DFT results

transition-state theory on optB88-vdW//r2SCAN+rVV10 (no better than guessing on published processes) gives the initial uptake of tricarbonyl(1,3-cyclohexadiene)ruthenium after the inhibitor acetylacetone (enol) (100 Pa; a layer with a one-molecule gap in each cell wherever it stays) on bare Ru(0001) vs. methylated amorphous SiO2 standing in for SiOCH, σ(Si-CH3) = 2.8 nm⁻², σ(OH) = 1.4 nm⁻² (partial pressure of the precursor: 10 Pa) (remark: r2SCAN+rVV10 missed its lab check on sticking probabilities; first steps on ideal surfaces, not a film's selectivity; one patch of a glass that a learned potential made; the limits are for a further step that takes 1 s or no time; the slab may have a lower form; this approach missed its lab check on selectivity; uptake on Ru(0001) may be too high) a lower bound on the base-10 logarithm of the uptake rate on Ru(0001) relative to SiOCH at 150 °C of 11.7, a lower bound on the base-10 logarithm of the uptake rate on Ru(0001) relative to SiOCH at 250 °C of 10.7, a lower bound on the base-10 logarithm of the uptake rate on Ru(0001) relative to SiOCH at 350 °C of 10.0, a maximum log10 ratio of uptake rates, Ru(0001) over SiOCH, at 150 °C (upper bound) of 13.3, a maximum log10 ratio of uptake rates, Ru(0001) over SiOCH, at 250 °C (upper bound) of 12.6 and a maximum log10 ratio of uptake rates, Ru(0001) over SiOCH, at 350 °C (upper bound) of 11.4.